* In3Bi2 [P-3m1]: r2SCAN+rVV10 magnetic moment 0.0 μB/atom
* Ge3AsTe2 [No. 166]: r2SCAN+rVV10 magnetic moment 0.0 μB/atom
* Ru3ScSi2 [No. 191]: r2SCAN+rVV10 magnetic moment 0.2 μB/atom
* HgTl3F3 [No. 8]: optB86b-vdW magnetic moment 0.0 μB/atom
* In2TlCl3 [No. 63]: vdW-DF-cx magnetic moment 0.0 μB/atom
* CaHf(BO3)2 [R-3]: DFT (PBEsol) magnetic moment 0.0 μB/atom
* Nb2NdCsO7 [No. 123]: DFT (r2SCAN) (remark: 4f moments left out) magnetic moment 0.0 μB/atom
* In2CdTe2 [No. 36]: r2SCAN+rVV10 magnetic moment 0.0 μB/atom
* NaICl4 [I4/mcm]: DFT (r2SCAN) magnetic moment 0.0 μB/atom
* Cs2Ge2O3 [No. 199]: DFT (r2SCAN) magnetic moment 0.0 μB/atom
* ScBC [No. 187]: DFT (PBEsol) magnetic moment 0.0 μB/atom
* AlZn3AsTe3 [No. 160]: r2SCAN+rVV10 magnetic moment 0.0 μB/atom
* Be5CN2 [I-4m2]: DFT (r2SCAN) magnetic moment 0.0 μB/atom
* PdPtSi [I-4m2]: r2SCAN+rVV10 magnetic moment 0.0 μB/atom
* RbCsP2S6 [No. 44]: hybrid DFT (HSE06) magnetic moment 0.0 μB/atom
* LiGaH4 [I41/a]: r2SCAN+rVV10 magnetic moment 0.0 μB/atom